First-principles data

At the HSE06 level, an O atom (bonded to 3 Al at 1.74 to 1.99 Å; 2.5 Å from the defect's centre; 5.3 Å into the amorphous Al2O3 from the interface) at an O vacancy (charge +2; 5.2 Å into the amorphous Al2O3 from the interface) in a stack of amorphous Al$_2$O$_3$ on an amorphous InGa$_3$Zn$_2$O$_8$ substrate (remark: one small model of the interface) shows a ground-state IAO charge of O of -0.88 e. According to HSE06, an O atom (bonded to 3 Hf at 2.04 to 2.18 Å; 0.9 Å into the amorphous HfO2 from the SiO2/HfO2 interface nearest the channel's upper face) in a stack of La-doped HfO$_2$/SiO$_2$/Si(001) (remark: one small model of the interface) has a ground-state IAO charge of O of -0.81 e.